DFT results

Ag2CrIO6 (R3)
functional: r²SCAN
V/N: 13.0 Å3/atom